First-principles data

Lu1 Ru4 Sn2 Ta1 (P4/mmm) / r²SCAN / bulk modulus 203 GPa